Computed values

We ran WC on Sn5S7Se3 [P3m1] (P3m1 order with 20% unlike pairs) (remark: doubtful: it includes the strain energy of another functional's geometry) and found that its relative energy taking the P3m1 atomic ordering with 30% unlike-species pairs as zero is 0.373 meV atom⁻¹.
When W4S3Se5 [P3m1] (P3m1 order with 10% unlike pairs) is calculated with RPBE (remark: doubtful: it includes the strain energy of another functional's geometry), the relative energy taking the P3m1 atomic ordering with 30% unlike-species pairs as zero is 2.543 meV atom⁻¹.